[r²SCAN] Ag1 Cu6 Pt1 [P4/mmm, #123], neutral platinum-on-silver antisite (Pt_Ag), 32-atom cell: D(E) averaged from about 0.4 eV below to about 0.4 eV above EF = 0.287 states/eV per atom
[r2SCAN+D3(BJ)] Pt5Se6Te4 [P-3m1]: D(E) averaged from about 0.4 eV below to about 0.4 eV above EF = 0.327 states/eV per atom
[LDA] Cu8 Mg3 Zr1 [P3m1, #156]: D(E) averaged from about 0.4 eV below to about 0.4 eV above EF = 0.432 states/eV per atom
[r²SCAN] BaOs4Sb12 [Im-3], neutral Sb vacancy, 34-atom cell: D(E) averaged from about 0.4 eV below to about 0.4 eV above EF = 0.519 states/eV per atom
[LDA] L12 ZrAl3, vanadium on the zirconium site, 1 in 8: D(E) averaged from about 0.4 eV below to about 0.4 eV above EF = 0.487 states/eV per atom
[HISS] Au1 Co1 La6 Rh2 [R3, #146], neutral missing lanthanum atom (v_La) (site 1 of 2), 30-atom cell: D(E) averaged from about 0.4 eV below to about 0.4 eV above EF = 0.620 states/eV per atom
[r²SCAN] Co1 Fe1 Rh4 [Pmmm, #47], neutral cobalt-on-iron antisite (Co_Fe), 48-atom cell: D(E) averaged from about 0.4 eV below to about 0.4 eV above EF = 1.099 states/eV per atom, spin polarization near the Fermi level = -2.92 %, maximum local spin moment = 3.232 Bohr magnetons
[HSE06] Al1 Au2 [Cmc21, #36]: D(E) averaged from about 0.4 eV below to about 0.4 eV above EF = 0.255 states/eV per atom
[r2SCAN+D3(BJ)-ATM] Ag1 Au1 Sc1 Y1 [F-43m, #216]: D(E) averaged from about 0.4 eV below to about 0.4 eV above EF = 0.737 states/eV per atom
[r2SCAN+SOC] Mg1 O6 W2 [Pmn21, #31]: D(E) averaged from about 0.4 eV below to about 0.4 eV above EF = 0.322 states/eV per atom
[WC] RhPtNiAl3 [P4mm], neutral N interstitial, 24-atom cell: D(E) averaged from about 0.4 eV below to about 0.4 eV above EF = 0.355 states/eV per atom
[WC] Ir1 Mo1 V2 [Fm-3m, #225]: D(E) averaged from about 0.4 eV below to about 0.4 eV above EF = 1.170 states/eV per atom
[GGA-PBEsol] Hf3Cu4Si4 [C2/m], As substituting for Si (3-fold site), 1 in 12: D(E) averaged from about 0.4 eV below to about 0.4 eV above EF = 0.399 states/eV per atom
[HSEsol] Ir1 Ni2 Sc4 [R-3m, #166], neutral hydrogen at an interstitial site (H_i), 28-atom cell: D(E) averaged from about 0.4 eV below to about 0.4 eV above EF = 0.394 states/eV per atom
[HSE06] Ba1 Ca3 Pd1 [Pm-3m, #221]: D(E) averaged from about 0.4 eV below to about 0.4 eV above EF = 0.743 states/eV per atom
[vdW-DF] S8 Sn2 Ti1 Zr1 [P2/m, #10], phosphorus on the sulfur site (P_S) (next to 2 Sn and 1 Ti), 1 in 16: D(E) averaged from about 0.4 eV below to about 0.4 eV above EF = 0.234 states/eV per atom
[r²SCAN] BaPd6Sb4 [P-6m2], Cd substituting for Sb (9-fold site), 1 in 12: D(E) averaged from about 0.4 eV below to about 0.4 eV above EF = 0.461 states/eV per atom
[r²SCAN] Ag1 Ni4 S8 [F-43m, #216]: D(E) averaged from about 0.4 eV below to about 0.4 eV above EF = 0.502 states/eV per atom
[GGA-PBEsol] D022 VAl3, zirconium on the aluminum site (Zr_Al) (site 1 of 2), 1 in 27 (remark: doubtful: the average over energy may be far from the value at the Fermi level itself, and can even change the other way): D(E) averaged from about 0.4 eV below to about 0.4 eV above EF = 0.361 states/eV per atom
[GGA-PBEsol] Ge4 Ir1 [P3121, #152], scandium on the iridium site (Sc_Ir), 11.1% Sc: D(E) averaged from about 0.4 eV below to about 0.4 eV above EF = 0.297 states/eV per atom
[r²SCAN] Sc2 Se1 Te1 [R3m, #160], iodine on the tellurium site (I_Te), 25% I: D(E) averaged from about 0.4 eV below to about 0.4 eV above EF = 0.593 states/eV per atom
[r2SCAN+rVV10] Co2 Si2 Y1 [I4/mmm, #139]: D(E) averaged from about 0.4 eV below to about 0.4 eV above EF = 0.515 states/eV per atom
[r²SCAN] C3 Hf2 O1 Zr2 [R-3m, #166], nitrogen on the oxygen site (N_O), 1 in 4: D(E) averaged from about 0.4 eV below to about 0.4 eV above EF = 0.259 states/eV per atom
[HISS] Zr6RuIn [R-3], neutral In vacancy, 32-atom cell: D(E) averaged from about 0.4 eV below to about 0.4 eV above EF = 0.698 states/eV per atom